DFT results

Ru replacing Si at the (114)[1-10] STGB in C11b WSi2, one solute atom per 0.82 nm²
functional: RPBE
remark: not checked against measurements; the fracture surfaces are metastable
change in ideal work of separation per segregant atom, Rice-Wang thermodynamic model, segregant at its most favourable site on either fracture surface (negative if embrittling): 1.06 eV

interstitial C in the coincidence interface of θ-CuAl2(001), terminated by Al, with WC-type TaN(0001), terminated by N, one solute atom per 1.08 nm², matched at 3:15 surface cells, rotated by 15°, TaN strained by 0.1% and -3.7%
functional: RPBE
remark: the same calculation in r2SCAN missed its lab check; an idealized interface, with no sites tried inside the TaN; the fracture surfaces are metastable; the conductor would break within itself first
change in Griffith work of interfacial separation per solute atom (Rice-Wang, negative if embrittling), solute on the CuAl2 fracture surface: -0.44 eV

Mg at the coincidence interface of Cu(111) with Ta-terminated rock-salt TaN(111), one solute atom per 0.72 nm², matched at 13:9 surface cells, rotated by 13.9°, TaN strained by -2.3% and -2.3%
functional: r²SCAN
remark: this method missed its lab check; an idealized interface, with no sites tried inside the TaN; the partner has distorted; the conductor would break within itself first
change in ideal work of separation per segregant atom, Rice-Wang thermodynamic model, segregant on the Cu fracture surface (negative if embrittling): -0.47 eV
ΔW_sep per unit area, solute staying with the Cu slab on separation: -0.10 J/m2

Si substituting for Al at the coincidence interface of Al-terminated θ-CuAl2(001) with Ti(0001), one solute atom per 1.08 nm², matched at 3:15 surface cells, rotated by 15°, Ti strained by 0.1% and -3.6%
functional: PBEsol
remark: the same calculation in r2SCAN missed its lab check; an idealized interface, with no sites tried inside the Ti; the partner has distorted; may depend strongly on the coverage; the interface was relaxed in a higher electronic state; the fracture surfaces are metastable; the conductor would break within itself first
change in ideal work of separation per segregant atom, Rice-Wang thermodynamic model, segregant on the Ti fracture surface (negative if embrittling): 0.33 eV

Se at the bcc Mo Σ9 (114)[1-10] symmetric tilt GB, one solute atom per 0.84 nm²
functional: r²SCAN
remark: only its sign was checked against measurements
change in ideal work of separation per segregant atom, Rice-Wang thermodynamic model, segregant at its most favourable site on either fracture surface (negative if embrittling): -2.99 eV
change in work of separation per area, solute in the most favourable surface site on either side of the fracture: -0.57 J/m2

sigma-5 (310)[001] symmetric tilt grain boundary in fcc Cu with Ar impurity, one solute atom per 0.81 nm²
functional: r²SCAN
remark: only its sign was checked against measurements
Rice-Wang ΔW_sep per solute, no solute migration to a better surface site after cleavage (< 0 embrittling): -3.80 eV
areal change in separation energy caused by the solute, with no solute rearrangement to other sites on the fracture surface: -0.75 J/m2

Ta at the Rh/β-Si3N4 coincidence phase boundary, (111) plane of Rh against (0001) plane of β-Si3N4, one solute atom per 1.56 nm², matched at 25:3 surface cells, rotated by 30°, Si3N4 strained by 2% and 2%
functional: r²SCAN
remark: this method missed its lab check; an idealized interface, with no sites tried inside the Si3N4; the host has moments that may be an artifact; the fracture surfaces are metastable
change in ideal work of separation per segregant atom, Rice-Wang thermodynamic model, segregant on the Rh fracture surface (negative if embrittling): 0.08 eV
ΔW_sep per unit area, solute staying with the Rh slab on separation: 0.01 J/m2

Ge at the coincidence interface of Mo(110) with TiN(001), one solute atom per 0.84 nm², matched at 12:10 surface cells, rotated by 26.2°, TiN strained by -1.9% and -4.1%
functional: RPBE
remark: the same calculation in r2SCAN missed its lab check; an idealized interface, with no sites tried inside the TiN; the fracture surfaces are metastable
change in ideal work of separation per segregant atom, Rice-Wang thermodynamic model, segregant on the Mo fracture surface (negative if embrittling): -1.73 eV

Al at the coincidence interface of Rh(111) with Ti(0001), one solute atom per 1.00 nm², matched at 16:13 surface cells, rotated by 13.9°, Ti strained by 1.6% and 1.6%
functional: r²SCAN
remark: this method missed its lab check; an idealized interface, with no sites tried inside the Ti; the conductor would break within itself first
change in ideal work of separation per segregant atom, Rice-Wang thermodynamic model, segregant on the Ti fracture surface (negative if embrittling): 2.05 eV
ΔW_sep per unit area, solute staying with the Ti slab on separation: 0.33 J/m2

Rh(111)/bcc Ta(110) CSL heterointerface containing Mn, one solute atom per 0.75 nm², matched at 6:5 surface cells, rotated by 19.5°, Ta strained by -0.4% and -2.4%
functional: r²SCAN
remark: this method missed its lab check; an idealized interface, with no sites tried inside the Ta; the host has moments that may be an artifact; the conductor would break within itself first
change in ideal work of separation per segregant atom, Rice-Wang thermodynamic model, segregant on the Rh fracture surface (negative if embrittling): -0.20 eV
ΔW_sep per unit area, solute staying with the Rh slab on separation: -0.04 J/m2

Fe at the Cu/TiN coincidence phase boundary with (111) planes facing each other and Ti-terminated TiN, one solute atom per 0.66 nm², matched at 4:3 surface cells, rotated by 30°, TiN strained by -2.4% and -2.4%
functional: r²SCAN
remark: this method missed its lab check; an idealized interface, with no sites tried inside the TiN; the conductor would break within itself first
change in ideal work of separation per segregant atom, Rice-Wang thermodynamic model, segregant on the Cu fracture surface (negative if embrittling): 0.34 eV
ΔW_sep per unit area, solute staying with the Cu slab on separation: 0.08 J/m2

B substituting for Si at the coincidence interface of C54 TiSi2(001) with N-terminated TiN(111), one solute atom per 1.38 nm², matched at 7:19 surface cells, rotated by 4.2°, TiN strained by -3.1% and -3.6%, with a the shortest axis and c the longest
functional: r²SCAN
remark: this method missed its lab check; an idealized interface, with no sites tried inside the TiN; may depend strongly on the coverage; the host has moments that may be an artifact; the conductor would break within itself first; the fracture surfaces are metastable
change in Griffith work of interfacial separation per solute atom (Rice-Wang, negative if embrittling), solute on the TiSi2 fracture surface: -0.05 eV
ΔW_sep (solute on the TiSi2 fracture surface): -0.01 J/m2

Cl segregating to the (21-31) twin boundary of hexagonal close-packed Ru, one solute atom per 0.93 nm²
functional: PBEsol
remark: only its sign in r2SCAN was checked against measurements
change in ideal work of separation per segregant atom, Rice-Wang thermodynamic model, segregant at its most favourable site on either fracture surface (negative if embrittling): -4.15 eV

substitutional Si replacing Hf at the monoclinic HfO2 (-111) twin boundary, charge 0, one solute atom per 1.32 nm²
functional: HSE06
remark: not checked against measurements
Rice-Wang ΔW_sep per solute, no solute migration to a better surface site after cleavage (< 0 embrittling): 2.56 eV

W substituting for Ru at the coincidence interface of RuAl(110) with Ti-terminated TiN(111), one solute atom per 1.64 nm², matched at 13:21 surface cells, rotated by 11.3°, TiN strained by 1.7% and -1.2%
functional: r²SCAN
remark: this method missed its lab check; an idealized interface, with no sites tried inside the TiN; the conductor would break within itself first
change in Griffith work of interfacial separation per solute atom (Rice-Wang, negative if embrittling), solute on the RuAl fracture surface: -1.06 eV
ΔW_sep (solute on the RuAl fracture surface): -0.10 J/m2

Sn at the coincidence interface of Ru(0001) with Ta-terminated WC-type TaN(0001), one solute atom per 1.01 nm², matched at 16:13 surface cells, rotated by 13.9°, TaN strained by 2.2% and 2.2%
functional: RPBE
remark: the same calculation in r2SCAN missed its lab check; an idealized interface, with no sites tried inside the TaN; the conductor would break within itself first
change in Griffith work of interfacial separation per solute atom (Rice-Wang, negative if embrittling), solute on the TaN fracture surface: -1.66 eV

Ti replacing Al at the coincident-site interface formed by Al-terminated θ-CuAl2(001) and O-terminated α-quartz SiO2(0001), one solute atom per 1.08 nm², matched at 3:5 surface cells, rotated by 15°, SiO2 strained by 3.5% and -0.4%
functional: RPBE
remark: the same calculation in r2SCAN missed its lab check; an idealized interface, with no sites tried inside the SiO2; the partner has distorted; the conductor would break within itself first; the fracture surfaces are metastable; the bare oxygen-rich face may have a lower form
change in Griffith work of interfacial separation per solute atom (Rice-Wang, negative if embrittling), solute on the CuAl2 fracture surface: 0.13 eV

interstitial boron at the coincidence interface of B20-structure CoSi(001) and Ru(0001), one solute atom per 0.96 nm², matched at 5:15 surface cells, rotated by 11.6°, Ru strained by 2.5% and -1.4%
functional: RPBE
remark: the same calculation in r2SCAN missed its lab check; an idealized interface, with no sites tried inside the Ru; the interface was relaxed in a higher electronic state; the host has moments that may be an artifact; the conductor would break within itself first
change in Griffith work of interfacial separation per solute atom (Rice-Wang, negative if embrittling), solute on the CoSi fracture surface: 0.81 eV

Cu substituting for Mo at the coincidence interface of tetragonal MoSi2(110) with Ti(0001), one solute atom per 0.71 nm², matched at 4:9 surface cells, rotated by 0.1°, Ti strained by 2.8% and 2.5%
functional: r²SCAN
remark: this method missed its lab check; an idealized interface, with no sites tried inside the Ti; the conductor would break within itself first
change in Griffith work of interfacial separation per solute atom (Rice-Wang, negative if embrittling), solute on the MoSi2 fracture surface: -0.42 eV
ΔW_sep (solute on the MoSi2 fracture surface): -0.10 J/m2

Ni segregant at the N-terminated Mo(110)/WC-type TaN(0001) coincidence interface, one solute atom per 1.05 nm², matched at 15:14 surface cells, rotated by 0.4°, TaN strained by 1.4% and -0.7%
functional: r²SCAN
remark: this method missed its lab check; an idealized interface, with no sites tried inside the TaN; the fracture surfaces are metastable
change in ideal work of separation per segregant atom, Rice-Wang thermodynamic model, segregant on the Mo fracture surface (negative if embrittling): -0.89 eV
ΔW_sep per unit area, solute staying with the Mo slab on separation: -0.14 J/m2

Pd segregant at the Ti-terminated Ru(0001)/TiN(111) coincidence interface, one solute atom per 1.01 nm², matched at 16:13 surface cells, rotated by 13.9°, TiN strained by 0.3% and 0.3%
functional: PBEsol
remark: the same calculation in r2SCAN missed its lab check; an idealized interface, with no sites tried inside the TiN; the conductor would break within itself first
change in ideal work of separation per segregant atom, Rice-Wang thermodynamic model, segregant on the Ru fracture surface (negative if embrittling): -0.19 eV

Mg at the Σ9 (114)[1-10] symmetric tilt grain boundary in fcc Ir, one solute atom per 1.25 nm²
functional: r²SCAN
remark: only its sign was checked against measurements; the parted cell's thin grains changed as it relaxed
change in ideal work of separation per segregant atom, Rice-Wang thermodynamic model, segregant at its most favourable site on either fracture surface (negative if embrittling): -0.70 eV
change in work of separation per area, solute in the most favourable surface site on either side of the fracture: -0.09 J/m2

Pd at the coincidence interface of Mo(110) with Ru(0001), one solute atom per 1.05 nm², matched at 15:16 surface cells, rotated by 24.7°, Ru strained by 3% and 0.9%
functional: PBEsol
remark: the same calculation in r2SCAN missed its lab check; an idealized interface, with no sites tried inside the Ru
change in ideal work of separation per segregant atom, Rice-Wang thermodynamic model, segregant on the Mo fracture surface (negative if embrittling): -0.42 eV

Co replacing Ni at the Σ9 (221) symmetric tilt boundary about [1-10] in CsCl-type NiAl, one solute atom per 0.74 nm²
functional: r²SCAN
remark: not checked against measurements; the cut leaves faces that lie above the crystal's plain ones
Rice-Wang ΔW_sep per solute, no solute migration to a better surface site after cleavage (< 0 embrittling): 0.00 eV
areal change in separation energy caused by the solute, with no solute rearrangement to other sites on the fracture surface: 0.00 J/m2
segregation energy at the free surface without solute redistribution after cleavage, zero at a substitutional site in bulk NiAl (negative = segregates): 0.18 eV